Calculated properties

[PBE+D3] ordered AlAs0.5Sb0.5 [P-4m2]: elastic modulus C13 = 43.26 GPa, elastic modulus C33 = 91.83 GPa, elastic modulus C44 = 44.74 GPa
[SCAN] AlCo2W [Fm-3m], collinear AFM, moments changing sign from one (111) plane to the next (remark: doubtful: it includes the strain energy of another functional's geometry): ΔE vs. the FM-initialized calculation = 230.7 meV per Co atom